First-principles data

According to HSE06 hybrid DFT, RbBeP (space group P4/nmm) has a computed VBM–CBM gap of 1.81 eV.
At the HSEsol level, Ba₂SbCl (space group R3̄m) shows a volume of 38.8 Å³/atom.
According to r2SCAN+rVV10, GaIrSe2 (space group Pmc21) (no spin) has a computed VBM–CBM gap of 0.00 eV.
At the HSE06 hybrid DFT level, LuTeBr (space group P4/mmm) shows a computed smallest direct gap of 1.35 eV.
According to r2SCAN meta-GGA, CdFe₂Se₄ (space group I4̄) has a formation energy of -0.46 eV/atom.
At the HSE06 hybrid DFT level, NaAlC (space group Pnma) shows a total magnetic moment per atom of 0.00 μB per atom.
As measured, Fe2O3 (R-3c) has a saturation moment per atom of 0.002 μB (α (hematite), in a saturating field, along perpendicular to [111], weak ferromagnetic moment of canted antiferromagnet). According to r2SCANh, alpha-iron(III) oxide has a total magnetic moment per atom of 0.00 μB per atom.
According to r2SCAN meta-GGA, NaCoIn₅ (space group P4/mmm) has a formation energy of -0.06 eV/atom.
According to r2SCAN meta-GGA, Ba₂AlRuO₆ (space group P3̄m1) has a volume of 13.1 Å³/atom.
According to rev-vdW-DF2, NaSnP (space group P6₃mc) has a formation energy of -0.31 eV/atom.
At the r2SCAN meta-GGA level, Er₃Pd₇P₄ (space group C2/m) shows a volume of 16.3 Å³/atom.
At the r2SCAN meta-GGA level, Cs₄Na₁₂Ba (space group P6̄m2) shows a formation energy of 0.03 eV/atom.
At the r2SCAN meta-GGA level, ordered Hf₀.₅Zr₀.₅Co₂ (space group F4̄3m) shows a total magnetic moment per atom of 0.68 μB per atom.
At the r2SCAN meta-GGA level, Bi₇Te₄S₃ (space group R3m) shows a formation energy of -0.24 eV/atom.
At the r2SCAN meta-GGA level, NaTa₃N₅ (space group Cmcm) shows a total magnetic moment per atom of 0.00 μB per atom.
At the GGA-PBE level, Ba₂LaNbO₆ (space group C2/m) shows a total magnetic moment per atom of 0.00 μB per atom.
At the r2SCAN+rVV10 level, KLaTe₄ (space group P4/nbm) shows a modulus of rigidity of 18 GPa and a Young's modulus E of 44 GPa.
In the lab, NbS2 (phase not stated) shows a formation enthalpy of -356 kJ/mol (298.15 K). At the optB86b-vdW level, 3R-NbS2 (space group R3m) shows a formation energy of -1.13 eV/atom.
According to r2SCAN+U, LaCrMoO₆ (space group C2/m) has a formation energy of -2.66 eV/atom.
At the the RPA on formation and cohesion (on PBE's orbitals) level, NaN₂ (space group P4/mmm) shows a RPA formation energy of 0.01 eV/atom and a cohesive energy E_coh from ACFDT-RPA of 3.54 eV/atom.
According to GGA-PBE, Sc2Cu (space group I4/mcm) has a maximum magnetic moment on an individual atom of 0.27 μB, a μ_0M_s of 0.21 T, an absolute spin polarisation at the Fermi level of 4 % and an energy by which FM order is favored over the best competing order of 14 meV per magnetic atom.
According to HSE06 hybrid DFT, K₂Ba₂OTe₂ (space group I4/mmm) has a computed VBM–CBM gap of 3.28 eV.
According to r2SCAN meta-GGA, double perovskite LiLa₂RuO₆ has a volumetric mass density of 6.51 g/cc, an E_hull (compound itself excluded from the hull) of -51 meV/atom and a cohesive energy of the solid of 5.99 eV/atom.
According to r2SCAN+rVV10, V₄O₄Cl (space group Pmmn) has a volumetric mass density of 4.72 g/cc, a cohesive energy of the solid of 5.84 eV/atom and a total DOS at the Fermi energy of 0.45 per eV per atom.